Q: What does DFT-r2SCAN give for Ru (space group Fm-3m) (under a constant hydrostatic tension of 2 GPa, in tension along [100], other stresses relaxed, stress and strain counted from the hydrostatic state) (remark: past the first instability in r2SCAN)?
A: The strain enthalpy at 22.5% tensile strain is 543.6 meV per atom, the strain enthalpy at 25% tensile strain is 635.3 meV per atom, the strain enthalpy at 27.5% tensile strain is 725.1 meV per atom and the strain enthalpy at 30% tensile strain is 813.1 meV per atom.